Calculated properties

formula  symmetry  system  theory  result
europium dicarbide(100) surface  I4/mmm  9.5 Å thick film  MACE-MPA-0 (machine-learned potential)  surface energy 1.18 J/m²
Nb₂IrPdSi₂  Pmc2₁  substitutional arsenic impurity at the silicon site (AsSi) (site 1 of 2), 1-in-8 replacement  MACE-MPA-0 (machine-learned potential)  substitution energy 0.75 eV